Crystal  Symmetry  System  Functional  Shortest distance from Pd to the nearest Pd [Å]  Shortest distance from Pd to the nearest Mo [Å]  Shortest distance from Mo to the nearest Mo [Å]
Mo  Im-3m  randomly placed Pd atoms on Mo sites, 12.0 per 100 lattice sites  DFT-PBEsol  2.71  2.64  2.53